With DFT (LDA), we obtain for monoclinic Bi3SbSeS2Te3 (Cm, no. 8) (remark: doubtful: it includes the strain energy of another functional's geometry) an enthalpy of mixing ΔH_mix from the Cm end members Bi3SbS3Te3 and Bi3SbSe3Te3 of -1.858 meV/atom.